First-principles data

## aqueous oxidation of the Si-H bond of Si(CH3)3-H (a cluster model of hydrogen-rich SiC or SiCO) by HO2⁻, 3 more waters included explicitly, 1 mol dm⁻³ etchant, oxidation proceeds stepwise
PBE0-D3(BJ)/SMD//B3LYP-D4 results
remark: this method missed its lab check; the change with temperature is unreliable
common logarithm of the transition-state theory (TST) rate per bond per second in 1 molar etchant at 80 °C: -4.0

## alpha-Al2O3 [R-3c], Ag on Al's site, charge 0, spin 1, about C3 symmetry, nucleus: Ag with 6 O at 2.04 to 2.13 Å, part of the defect and with the most spin
r²SCAN on HSE06 geometries results
∫(ρ↑ − ρ↓) dV over the atom's Voronoi cell: 0.809 electrons

## monoclinic hafnium dioxide, Mg–W complex (Mg_{Hf}–W_{Hf}), charge +1, spin 1/2, about C1 symmetry, nucleus: W with 7 O at 1.80 to 2.24 Å, part of the defect, 3.7 Å from the atom with the most spin
PBEsol on HSE06 geometries results
remark: transition-metal guests' couplings missed their lab check; this charge is never the stable one; the PAW potential made test molecules' isotropic parts too large; the isotropic part lacks core polarization
isotropic component of the ¹⁸³W hyperfine interaction: -0.60 MHz

## ordered Hf₀.₅Zr₀.₅O₂ [Pc], O–O complex (Oᵢ–Oᵢ), polar orthorhombic phase, Hf and Zr in alternate (001) planes, charge +2, at a 3-fold site of O, C1 symmetry, local vibrational mode: the 3rd highest of 3, mainly a stretch of O-O
RPBE at r²SCAN's lattice results
remark: its lab check passed, but had no case like this; the structure may be metastable in r2SCAN
harmonic mode frequency ω (96-site supercell, Brillouin zone sampled at one point): 803 cm^-1

## luzonite Ga3AlAs4 [P-43m], Hf on Al's site, an ordered alloy, in the growth that favours it most, with chemical potentials relative to the elements of -1.46 eV for Hf and -0.41 eV for Al
r²SCAN with HSE06 band edges results
remark: not checked against measurements
defect formation energy of the +1 charge state for EF at the valence band edge: 1.18 eV
defect formation energy of the 0 charge state for EF at the valence band edge: 2.57 eV
defect formation energy of the -1 charge state for EF at the valence band edge: 4.39 eV
defect formation enthalpy with the Fermi energy at midgap: 2.02 eV

## Si(100)-(2×1) surface with all dimers doubly occupied by F (one per dimer atom), one impact of a neutral 25 eV Cl atom, θi = 0°, b = 1.31 Å from Si at −2.5 Å and 0.63 Å from Si at −3.9 Å relative to the top, T_slab = 0 K, depth positive below the host's top atom and negative above
r²SCAN molecular dynamics results
remark: one trajectory, not a mean
substrate kinetic energy Ek at 33.2 fs: 0.56 eV
substrate kinetic energy Ek at 38.6 fs: 0.56 eV
substrate kinetic energy Ek at 62.6 fs: 8.13 eV
substrate kinetic energy Ek at 125.6 fs: 6.18 eV
substrate kinetic energy Ek at 237.1 fs: 6.48 eV
substrate kinetic energy Ek at 343.9 fs: 5.23 eV

## SiO₂(101) (α-cristobalite, 4.9 single silanols/nm²), reaction O-H* + AlBr3 → O-AlBr2* + HBr (first ligand exchange), simulation box cross-sectional area: 1.63 nm2
r²SCAN+rVV10 results
energy of the slab's highest occupied state with respect to vacuum prior to reaction: -8.31 eV
lowest unoccupied orbital energy of the unreacted slab on the vacuum scale: -1.59 eV
E_HOMO − E_vac of the slab after the reaction step with any gaseous product removed: -7.82 eV
lowest unoccupied eigenvalue of the final-state slab (E_vac = 0, any gas-phase product removed): -1.95 eV

## hydroxylated rutile SnO2(110), with 4.7 terminal OH and 4.7 bridging OH per nm², surface O atom (bonded to 2 Sn, and to In of the adsorbate; 0.7 Å below the adsorbate-free surface's top heavy atom) beside the adsorbed product of the step O-InMe2* + H2O → O-InMe(OH)* + CH4 (earlier: InMe3 binds at O-H and loses Me as CH4), coverage 0.78 per nm²
HSE06 ΔSCF on r²SCAN+rVV10 geometries results
remark: its lab check passed, but had no case like this; the product may have lower forms
binding energy Eb of the oxygen 1s level with respect to the vacuum level of the surface without adsorbates (calibrated to one measured line): 536.16 eV
ΔEB(O 1s) relative to the substrate line: 0.13 eV

## parallel-aligned GaS homobilayer halfway along the AbbA BccB to AbbA CaaC switching pathway, anion sites in capitals, lowest plane first, at a biaxial strain of -2%
HSE06-D3(BJ) on r²SCAN+rVV10 geometries results
remark: not checked against measurements; sensitive to the layer spacing, which this method didn't relax
ΔE vs. AbbA BccB stacking: 16.79 meV per unit cell

## cubic ordered Mg₀.₂₅Zn₀.₇₅Se [P4̄3m], Sc on the Mg site (Sc_{Mg}), atomically ordered alloy, growth limit most favourable to defect formation, scandium and magnesium chemical potentials of -2.4 and -1.24 eV, respectively, measured from the elements
r²SCAN with HSE06 band edges results
remark: not checked against measurements
defect formation energy of the +1 charge state for EF at the valence band edge: -0.88 eV
defect formation energy of the -1 charge state for EF at the valence band edge: 4.74 eV
defect formation enthalpy with the Fermi energy at midgap: 0.44 eV

## CH₃OH(ads) → CH₂OH(ads) + H(ads) on acetylacetonate-covered Rh(111) (1.9 ligands/nm²), 1.57 nm² cell, acac: acetylacetonate
RPBE//rev-vdW-DF2 results
remark: the barrier may be too high, as the path starts above the reactants' lowest state
activation energy (Ea) relative to the adsorbed reactant state: 0.79 eV
reverse activation energy relative to the separately adsorbed products: 0.41 eV

## amorphous Ga-Zn-O with Ga:Zn = 2:1, O atom (bonded to 1 Ga and 2 Zn at 1.81 to 1.92 Å), defect-free quenched configuration #7
r²SCAN with semicore states results
remark: such values missed their lab check; a learned potential made the glass
oxygen-17 quadrupolar coupling C_Q: 5.73 MHz